First-principles data

Task: estimate the r²SCAN result for tetragonal Cu1 Ga1 Pd2 [P4/mmm, #123].
Answer: cell volume per atom 13.8 Å3/atom

Task: estimate the r²SCAN result for monoclinic Ag1 O7 P2 Sc1 [P2_1/c, #14].
Answer: cell volume per atom 12.8 Å3/atom

Q: What does r²SCAN give for orthorhombic Nb1 Ni1 Rh1 [Amm2, #38]?
A: The mean imaginary part of the interband dielectric function from 800 to 2500 nm is 46.

Q: What does r2SCAN+rVV10 give for rhombohedral Cs2 K1 Np3 S8 [R3m, #160]?
A: The total magnetic moment per atom is 0.57 μ_B/atom.

Task: estimate the HSE result for orthorhombic Bi1 P1 Pd3 [Imma, #74].
Answer: theoretical electronic band gap 0.00 eV

Q: What does r²SCAN give for monoclinic Au3 Ga3 Pd1 [C2/m, #12]?
A: The ρλ product along the least favorable axis is 24.6 ×10⁻¹⁶ Ω m².

Task: estimate the r2SCAN+rVV10 result for ZnSnSb2 [P-4m2].
Answer: shortest Zn–Sb bond length 2.63 Å and shortest Sn–Sb bond length 2.83 Å

Q: What does r²SCAN give for monoclinic F6 H1 Hg1 Li2 [C2/m, #12]?
A: The shortest H–F bond length is 1.13 Å, the shortest Li–F bond length is 1.99 Å and the shortest Hg–F bond length is 2.06 Å.

Q: What does r²SCAN give for TiMn2 Laves phase?
A: The bulk modulus B is 87 GPa.

Task: estimate the r2SCAN+rVV10 result for monoclinic Ga3 I6 K2 Tl1 [C2/m, #12].
Answer: potassium 3p occupation number per atom 6.0, mean energy of the filled potassium 3p states measured from the valence band edge -13.51 eV, thallium 6s occupation number per atom 2.0, mean energy of the filled thallium 6s states measured from the valence band edge -4.42 eV, thallium 6p occupation number per atom 1.0 and gallium 4s occupation number per atom 2.0

Task: estimate the r2SCAN+rVV10 result for monoclinic C10H6ClNO2 [P2_1/c, #14].
Answer: ⟨V_Bader⟩(C) 9.8 Å3, ⟨V_Bader⟩(H) 6.0 Å3, ⟨V_Bader⟩(O) 16.0 Å3, ⟨V_Bader⟩(N) 14.2 Å3 and ⟨V_Bader⟩(Cl) 30.6 Å3

Task: estimate the r2SCAN+rVV10 result for cubic At6 Ce1 Na1 Rb2 [Fm-3m, #225].
Answer: valence band edge splitting ΔEv between spin channels 0.97 eV and opposite-spin conduction band edge above the CBM 0.90 eV

Task: estimate the r2SCAN+rVV10 result for cubic Ba1 I8 K6 [Fm-3m, #225].
Answer: cell volume per atom 46.0 Å3/atom

Q: What does r²SCAN give for rhombohedral As1 Ga1 O3 [R3m, #160]?
A: The shortest As–O bond length is 1.81 Å and the shortest Ga–O bond length is 1.89 Å.

Q: What does r2SCAN+rVV10 give for monoclinic Bi2 Ce1 Rb3 S6 [C2/m, #12]?
A: The magnitude of ms(Ce) with SOC is 0.99 μB and the total spin magnetic moment with spin-orbit coupling is 0.99 μB per formula unit.

Q: What does r²SCAN give for orthorhombic Ag2 Al3 Ni1 Sc2 Zr1 [Amm2, #38]?
A: The width of the hyperbolic region is 0.00 eV and the mean imaginary part of the interband dielectric function from 800 to 2500 nm is 33.